compound & symmetry & case & theory & DOS within ~0.4 eV of E$_{F}$ [states/eV per atom] \\
\hline
ZnGa5O8 & I-4m2 & neutral Ga vacancy (6-fold site), 28-atom cell & r2SCAN meta-GGA & 0.329 \\